Simulation summary

## silver cobalt fluoride Ag2CoF4 [#61]
r²SCAN+U results
principal EFG component V_zz at the Ag site: -6.16 ×10²¹ V/m²
EFG asymmetry parameter η at the Ag site: 0.80
principal EFG component V_zz at the Co site: 9.66 ×10²¹ V/m²
EFG asymmetry parameter η at the Co site: 0.02
Co NQCC (absolute value): 98.1 MHz
highest nuclear quadrupole resonance frequency of cobalt: 21.0 MHz